DFT results

According to PBEsol, Mg3In (P6_3/mmc) (r2SCAN lattice parameters and atomic positions) has a ballistic conductance per area (across the (0001) plane) of 0.762 ×10¹⁵ S/m², a ballistic conductance per area (across the (10-10) plane) of 0.712 ×10¹⁵ S/m², a ballistic conductance per area (across the (11-20) plane) of 0.732 ×10¹⁵ S/m² and a ballistic conductance per area (across the (10-11) plane) of 0.760 ×10¹⁵ S/m².

At the PBEsol level, nitrogen on oxygen's site in a stack of monoclinic HfO2(010) sandwiched between TiN(001) electrodes with 7.5 more oxygen atoms per nm² (distance to the outermost electrode plane 1.5 Å, interface 1, neighbours: 1 Hf, 1 Ti, sheet density 9.4×10¹³ cm⁻²) (remark: one site in one model; includes a wider rearrangement of the stack; only its sign was checked against measurements) shows a shift of the electron barrier (positive if the effective work function rises) of 0.05 eV.

At the transition-state theory on rev-vdW-DF2//r2SCAN+rVV10 level, the reaction Ru(tmm)(CO)3 → Ru(tmm)(CO)2* + CO (Ru(tmm)(CO)3 = tricarbonyl(trimethylenemethane)ruthenium) at a full inhibitor layer of acetic acid (bound by AcOH + NH2* → C2H3O2* + NH3; 4.3 per nm²) on amorphous Si3N4 with 4.3 NH2 and 4.3 NH per nm² (1.16 nm² cell, gas at 10 Pa) (remark: not checked against measurements; a spectator ligand has slipped on or left its metal; from a constrained structure, not a true saddle; its edge-sharing tetrahedra may be unusually reactive; one patch of a glass that a learned potential made; the constraint may raise the top; the slab has a lower form; the true top may be higher; with estimated vibrations) shows a log10 of the rate constant of the reaction from the adsorbed state in s⁻¹ (250 °C) of -10.4.

According to r2SCAN+rVV10, the reaction O-H* + SiH4 → O-SiH3* + H2 on amorphous HfO2 surface with an OH density of 6.7 nm⁻² (1.19 nm² surface unit cell) (remark: not checked against measurements; one patch of a glass that a learned potential made) has a reaction energy (from the separated reactants to the adsorbed products) of -0.49 eV, a reaction energy (from the separated reactants to the separated products) of -0.40 eV and a desorption energy of the gaseous product of 0.09 eV.

According to B3LYP-D4/C-PCM with no outer waters, aqueous [VF5(H2O)] (octahedral, singlet) has a highest harmonic wavenumber of 3787 cm-1.

According to HSE06 on r2SCAN geometries, an O atom (bonded to 2 In and 1 Zn; 3.19 Å from the defect) at interstitial H (charge -1; as H on metal; nearest metals Ga at 1.5 Å, Zn at 2.7 Å, Ga at 2.8 Å, Ga at 3.0 Å and In at 3.0 Å) in InGaZnO4 in a low-density amorphous state at 5.24 g/cm³ (remark: such values missed their lab check; a learned potential made the glass; usually not the lowest form at this charge) has a quadrupole coupling C_Q of ¹⁷O of 4.85 MHz.

At the PBEsol ΔSCF on r2SCAN+rVV10 geometries level, a Cl atom (in Cl3H3HfO4Ta; bonded to Hf; accepting an H bond from O; one of 3 alike) of the adsorbed product of the step Ta-O-H* + HfCl4 → Ta-O-HfCl3* + HCl (earlier: TaCl5 binds at O-H and loses Cl as HCl, then H2O replaces the grafted group's Cl with OH, releasing HCl (four times)) on (101)-oriented α-cristobalite SiO2 with a single-silanol surface concentration of 4.9 × 10¹⁴ cm⁻² (θ = 0.61 nm⁻²) (remark: not checked against measurements; the product may have lower forms) shows a core-level Cl 2p3/2 binding-energy shift (relative to Cl bonded to Hf in gaseous HfCl4) of -1.70 eV.

At the DD-PBE0 on HSE06 geometries level, a vacancy of Ga in zinc-blende GaAs (F-43m) (charge -1, spin 1, about C3v symmetry, nucleus: As with 3 Ga at 2.44 to 2.46 Å, with the most spin, mean of 3 alike) (remark: probably depends on the cell's size; rough, as it's sensitive to the k-mesh) shows a quadrupole coupling eQVzz/h of ⁷⁵As of 35.2 MHz.

At the PBEsol level, Ta2Be (I4/mcm) (r2SCAN lattice parameters and atomic positions) shows a mean Fermi velocity of 4.09 ×10⁵ m/s.

According to r2SCAN, ruthenium interstitial in amorphous Y2Si2O7 (charge +3, Fermi level at the gap centre, ⟨lowest-energy site⟩ averaged over the simulation cells) (remark: not checked against measurements; a learned potential made the glass) has a solution energy (against bulk Ru) of 4.26 eV and a solution energy (against a free Ru atom) of -2.01 eV.

According to r2SCAN+rVV10 on rescaled rev-vdW-DF2 geometries, outward diffusion of N at the Al(111) surface (2.0 N atoms/nm², from its most stable site up to 2.15 Å deep to that on the surface) (remark: a lower route may have been missed) has an overall barrier (without zero-point energy) of 1.14 eV.

According to rev-vdW-DF2, the band of the antisymmetric C-H stretch of CH3 bonded to N (the lower in wavenumber of 2 such; 2 modes per cell) at the reacting site after the step SiMe3(NMe2) → SiMe3* + NMe2* on bare p(2x2) Si(100) slab with buckled Si–Si dimers (1.2 nm² supercell) (remark: the product may have lower forms) has a mean length of the stretching bonds of 1.109 Å.

According to r2SCAN ΔSCF on r2SCAN+rVV10 geometries, a surface Al atom (bonded to 5 O; 1.5 Å below the adsorbate-free surface's top heavy atom) beside reacted SiMe3F (split into C2H6FSi (on Al and O) and CH3 (on Al)) on bare alpha-Al2O3 (0001) (θ = 0.73 nm⁻²) (remark: its lab check passed, but had no case like this; its calibration, in a metal, may not carry over; other products may be lower) has a core-level Al 2p3/2 binding energy (from the vacuum level of the adsorbate-free surface, calibrated to one measured line) of 78.95 eV.

According to rev-vdW-DF2 on r2SCAN+rVV10 geometries, one He atom in glassy ZrO2 (at the migration bottleneck of one glass model, inside a ring with 4 Zr and 4 O members, centred 1.62 Å from the nearest atom before gas insertion, tightest contact 1.90 Å from guest He to host O) (remark: not checked against measurements; a learned potential made the glass) has a barrier to permeation (highest point of the easiest path through the glass, relative to the free gas) of 1.62 eV and a barrier to diffusion (highest point of the easiest path through the glass, relative to the lowest site) of 1.41 eV.

According to ωB97M-V without VV10//ωB97X-D3(BJ), gaseous IrH2F (name: fluorodihydridoiridium) has a dipole moment of 2.80 D.

At the LDA level, B-substituted wurtzite AlN (8.33% cation-site substitution) ((0001) film, equibiaxial strain +2%, one SQS realization, cell contents Al44B4N48) (remark: not checked against measurements) shows a lattice constant a of 3.107 Å and a lattice constant c of 4.813 Å.